First-principles data

Task: estimate the r2SCAN result for wurtzite Al0.67Sc0.33N doped with 33.3% Ga on the cation sites (zero pressure, single Sc16Al16Ga16N48 SQS realization, lowest switching path found with all atoms free to move independently, 48 f.u.) (remark: not checked against measurements).
Answer: switching barrier E_b 70.4 meV per formula unit

Q: What does RPBE ΔSCF on r²SCAN+rVV10 geometries give for a surface Ni atom (bonded to 6 Si, and to Ru of the adsorbate; 1.5 Å below the adsorbate-free surface's top heavy atom) beside reacted RuO4 (split into O3Ru (on Ni and Si) and O (on Si)) on clean NiSi(010) surface (indexed in Pnma with b as the shortest axis) (adsorbed at a surface density of 0.89 × 10¹⁴ per cm²) (remark: its lab check passed, but had no case like this; the thin slab distorts; the surface is metastable, as it has a lower form; other products may be lower)?
A: The Ni 2p3/2 relative binding energy (substrate line set to zero) is -0.25 eV.

Q: What does RPBE give for interstitial N at the coincidence interface of tetragonal MoSi2(110) with β-Si3N4(0001) (area per solute 0.53 nm², supercell with 3:1 surface cells, rotation angle 29.9°, in-plane strains in Si3N4 of 3.1% and 2.8%) (remark: the same calculation in r2SCAN missed its lab check; an idealized interface, with no sites tried inside the Si3N4; the fracture surfaces are metastable)?
A: The Rice-Wang strengthening energy per solute atom (positive = strengthening, negative = embrittling), solute remaining on the MoSi2 surface is -0.83 eV.

Q: What does LAK on r²SCAN geometries give for a Ga atom (bonded to 4 O at 1.80 to 1.93 Å) (the lower in coupling of 2 such) in a-InGaZnO (In:Ga:Zn = 2:1:1) (pristine, quenched model 5) (remark: such values missed their lab check; a learned potential made the glass)?
A: The NQCC C_Q for Ga-71 is -18.4 MHz.

Task: estimate the HSE06 on r²SCAN geometries result for an O atom (bonded to 1 In, 1 Ga and 1 Zn at 1.84 to 2.00 Å) in low-density a-InGaZnO4 (ρ = 4.75 g/cm³) (pristine, quenched model 7) (remark: such values missed their lab check; a learned potential made the glass).
Answer: NQCC C_Q for ¹⁷O 5.29 MHz

Q: What does PBE0-D3(BJ)/SMD//B3LYP-D4 give for aqueous-phase Si–N bond cleavage by H2O in the silicon nitride model cluster Si(NHSiH3)(OH)2-NHSiH3 (extra explicit H2O: 3, medium: pure water, mechanism: associative) (remark: this method missed its lab check; the change with temperature is unreliable; ωB97M-V's Si-N barriers are far below those from measured etch rates)?
A: The per-bond log10 TST rate (rate in s⁻¹) in water alone at T = 80 °C is -1.7 and the per-bond log10 TST rate (rate in s⁻¹) in water alone at T = 160 °C is -1.0.

Task: estimate the scalar-relativistic Hartree-Fock result for an isolated pair of neutral As and Pb atoms (lowest electronic state found, head-on collision, by centre-of-mass energy) (remark: not checked against measurements; lacks spin-orbit coupling, which matters here).
Answer: distance of closest approach at 1 eV 2.149 angstrom, distance of closest approach at 3 eV 1.978 angstrom, distance of closest approach at 10 eV 1.730 angstrom, distance of closest approach at 30 eV 1.475 angstrom and distance of closest approach at 100 eV 1.189 angstrom

Q: What does LAK on r²SCAN geometries give for a Zn atom (bonded to 4 O; 3.56 Å from the defect) at an O vacancy holding two H (charge 0; as two H on metals; the missing O was bonded to 4 Zn; nearest metals Zn at 1.9 Å, Zn at 2.0 Å, Zn at 2.1 Å, Zn at 2.1 Å and Zn at 3.7 Å) in a-InGaZnO (In:Ga:Zn = 1:1:4) (remark: such values missed their lab check; a learned potential made the glass; includes a lasting rearrangement of the glass)?
A: The ⁶⁷Zn quadrupolar coupling constant C_Q is 28.7 MHz.

Task: estimate the PBEsol (partly with r²SCAN force constants) + T-matrix and Boltzmann transport result for As at the Al position (AsAl) in corundum (Al2O3) (1E20 defects/cm3 of charge -2, As relaxes away from the ideal site, no phonon scattering by carriers, direction-averaged) (remark: the same calculation in r2SCAN missed its lab check on dopants that give free carriers; the defect's scattering is probably a little low).
Answer: phonon thermal conductivity at 200 K 36.3 W m-1 K-1, phonon thermal conductivity at 400 K 18.2 W m-1 K-1 and phonon thermal conductivity at 600 K 12.9 W m-1 K-1

Q: What does r²SCAN+rVV10 give for a free-standing (110) slab of polar orthorhombic (Pca21) HfO2 with 8 cation layers (clean slab at -3% equibiaxial strain, polar axis along [001]) (remark: not checked against measurements)?
A: The relative energy of the identically strained bulk counterpart (unstrained monoclinic P21/c bulk taken as zero) is 136.6 meV per cation.

Q: What does r²SCAN+rVV10 give for tBuSH adsorbed on α-cristobalite SiO2(101) with 4.9 single silanols per nm² (adsorbed without dissociation, 0.61/nm²)?
A: The E_def,surf is 0.12 eV, the E(adsorbate in adsorbed geometry) − E(relaxed free adsorbate) is 0.00 eV, the interaction energy between the distorted adsorbate and distorted surface is -0.75 eV and the non-local van der Waals contribution to the adsorption energy is -0.24 eV.

Q: What does HSE06 on r²SCAN geometries give for an O atom (bonded to 3 In; 3.34 Å from the defect) at an O vacancy holding one H (charge +1; as H on metal; the missing O was bonded to 3 In and 1 Ga; nearest metals In at 2.0 Å, In at 2.2 Å, In at 2.3 Å, Ga at 2.9 Å and In at 3.7 Å) in amorphous In-Ga oxide (In:Ga = 3:1) (remark: such values missed their lab check; a learned potential made the glass)?
A: The NQCC C_Q for ¹⁷O is 6.10 MHz.

Q: What does r2SCAN give for Cl on C's site next to P on C's site in 4H-SiC [P63mc] (4H polytype, charge -1, C1 symmetry, local vibrational mode: the highest of 2, in a phonon gap) (remark: its lab check passed, but had no case like this)?
A: The vibrational frequency in the harmonic approximation is 664 1/cm and the harmonic vibrational frequency with silicon-30 substituted for silicon-28 at a site 2.09 Å from the defect's phosphorus atom is 660 1/cm.

Q: What does ωB97M-V//ωB97X-D3(BJ) give for the vapor-phase dissociation of [NbCl5]2 to two NbCl5 molecules (remark: not checked against measurements)?
A: The bond dissociation energy (BDE) at 0 K is 0.61 eV.

Task: estimate the DD-r²SCAN result for Mg at the Al position (MgAl) in rhombohedral LaAlO3 (charge-state-specific ground-state geometry) (remark: rough, as the host's stress is far from linear; not checked against measurements).
Answer: pressure coefficient of the (+1/0) charge transition level with respect to the valence band edge -6 meV/GPa and ∂(E_CBM − ε(+1/0))/∂P -2 meV/GPa

Q: What does HSE06 on r²SCAN geometries give for an O atom (bonded to 2 Ga and 1 Zn; 3.29 Å from the defect) at interstitial H (charge +1; as a hydroxyl; nearest metals Zn at 2.4 Å, Zn at 2.5 Å, Ga at 2.6 Å, Zn at 2.7 Å and In at 2.7 Å) in amorphous In-Ga-Zn oxide (In:Ga:Zn = 1:3:2) (remark: such values missed their lab check; a learned potential made the glass; the sign means little, as η is near 1)?
A: The NQCC C_Q for ¹⁷O is -5.25 MHz.